First-principles data

initially unpassivated molybdenum (110) surface with nitrogen adsorbed to an areal density of 7.2 atoms/nm², 0.84 nm² surface cell
functional: r²SCAN+rVV10
remark: from a provisional projection
mean N-Mo ICOHP for added N bonded to 3 Mo: -5.59 eV
⟨ICOBI⟩(N–Mo), added N, CN_Mo = 3: 0.83